- O8Sr6Zr [Fm-3m, cubic], at 8 GPa: hybrid DFT (HSE06) mean atomic volume 16 A^3/atom
- KNa2RbS3SeZr [Cm, monoclinic]: MACE-MPA-0 (machine-learned potential) (remark: doubtful: the cell and its end members may not have kept one structure) alloy formation enthalpy from the P1 parent compounds Rb2Na2ZrS3Se and K2Na2ZrS3Se -2.723 meV/atom
- Cu2Nb [I4/mmm, tetragonal]: PET-OMat-S (machine-learned potential) minimum optical phonon frequency ω_min at the Γ point (imaginary modes negative) 146.6 cm-1
- ε-NTa [P-62m, hexagonal], at 4 GPa: PET-MAD-S 1.6 (machine-learned potential) minimum optical phonon frequency ω_min at the Γ point (imaginary modes negative) 164.4 cm-1
- F6RaSn [R-3, rhombohedral]: PET-MAD-S 1.6 (machine-learned potential) G_VRH 20.89 GPa, VRH-averaged elastic modulus E 53.96 GPa, elastic stiffness coefficient c11 81.71 GPa, elastic stiffness coefficient c12 24.27 GPa, elastic stiffness coefficient c13 18.27 GPa, elastic stiffness coefficient c33 104.7 GPa
- Cd2O6SbY [R3, rhombohedral]: SevenNet-0 (machine-learned potential) minimum optical phonon frequency ω_min at the Γ point (imaginary modes negative) 84.42 cm-1
- Na2LiAg3C6 [R32], +2.25% uniaxial strain along [11-20], other dimensions held: r2SCAN+D3(BJ)-ATM ⟨ε∞⟩ 3.512, static refractive index n(0) averaged over directions 1.874
- Ir4Sc3Ti [P4/mmm, tetragonal]: DFT (PBEsol) incompressibility 189 GPa
- ordered GaP0.8Sb0.2 [I-4m2, tetragonal]: PET-OMat-S (machine-learned potential) minimum optical phonon frequency ω_min at the Γ point (imaginary modes negative) 54.21 cm-1, directionally averaged lattice thermal conductivity κL at 300 K 19.41 W/m-K, in-plane (⊥ c) lattice thermal conductivity at 300 K 23.65 W/m-K, mean phonon thermal conductivity κph at 300 K, excluding phonon-isotope scattering 20.00 W/m-K
- F6NiPd [R-3, rhombohedral]: DFT (r2SCAN) mean atomic volume 12 A^3/atom
- Cl6K2Pb [P-3m1, trigonal]: PET-OMat-S (machine-learned potential) heat of formation -1.4 eV/atom
- Al4HgSSb4 [R3m, rhombohedral]: TASK CBM effective mass 0.20 m0
- RbCrS2 [R3m], +1% biaxial strain in the (10-10) plane: rVV10+U total magnetic moment per atom 0.8 μ_B/atom
- ClF4NO [I4cm, tetragonal]: HSE06+D3 mean atomic volume 14 A^3/atom
- ordered In0.8Ga0.2As [I-4, tetragonal]: DFT (PBEsol) heat of formation -0.2 eV/atom
- Mo3V [P4/mmm, tetragonal]: vdW-DF3-opt2 average DOS within approximately ±0.2 eV of the Fermi level 0.508 states/eV per atom, average Fermi velocity 6.754 10⁵ m/s
- Br2Cl4Cs2Sn [C2/m, monoclinic]: vdW-DF2 G_VRH 6.12 GPa, VRH-averaged elastic modulus E 16.23 GPa, ν_VRH 0.325, polycrystalline longitudinal sound velocity 2.538 km s⁻¹, transverse acoustic velocity vT in polycrystalline form 1.292 km s⁻¹
- NiSi [Pmmn, orthorhombic], +4.5% shear strain between [010] and [100]: DFT (LDA) average DOS within approximately ±0.2 eV of the Fermi level 0.278 states/eV per atom, average Fermi velocity 5.826 10⁵ m/s, energy relative to the unstrained structure 9.388 meV/atom, shear stress σs 6.011 GPa
- O6SbTeTl [P312, trigonal], -1% biaxial strain in the (0001) plane: DFT (r2SCAN) unit cell dimension a 5.208 Å, lattice parameter c 6.340 Å, volumetric mass density 6.129 g/cc, average nearest-neighbor distance 2.046 Å, shortest Te–neighbor distance in the first coordination shell 1.937 Å, largest Te–ligand distance in the first coordination shell 1.937 Å
- S4Se2V3 [P3m1, trigonal]: PBEsol+SOC total magnetic moment per atom 0.2 μ_B/atom
- NbPd2 [Immm, orthorhombic]: PET-OMAD-S (machine-learned potential) mean atomic volume 15 A^3/atom
- 3R-S2W [R3m, rhombohedral], +0.5% uniaxial strain along [11-20]: r2SCAN+rVV10 calculated energy band gap 1.2 eV [measured: unstrained S2W (3R, R3m): optical gap 2.07 eV]
- Mg4SnZn [P4/mmm, tetragonal]: hybrid DFT (HSE06) calculated energy band gap 0.0 eV
- S2Sb3 [I4/mmm, tetragonal]: r2SCAN+rVV10 (remark: without LO-TO splitting) ω_max(Γ) 217 cm-1